Computed values

compound; case; method; remark; result
2-atom antimony cluster on the (111) surface of iridium; lowest total energy among the structures sampled, no cluster-surface reaction; r²SCAN+rVV10; this method missed its lab check; "per-atom dissociation energy of the supported cluster into isolated adatoms -0.04 eV; energy to remove one atom from the cluster as an isolated adatom -0.08 eV; per-atom atomization energy of the supported cluster, to free atoms and the bare surface 4.77 eV"
supported Co_6 cluster on bare α-MoO₃(010); lowest total energy among the structures sampled, no cluster-surface reaction; rev-vdW-DF2; "the same calculation in r2SCAN+rVV10 missed its lab check; an atom lies within the surface; may include a change of the surface itself; includes the cost of raising sunken adatoms to the surface"; "per-atom dissociation energy of the supported cluster into isolated adatoms -0.56 eV; energy to remove one atom from the cluster as an isolated adatom -1.16 eV"